Ca₂ScTaO₆ in I4/m / RPBE / calculated smallest direct gap 3.635 eV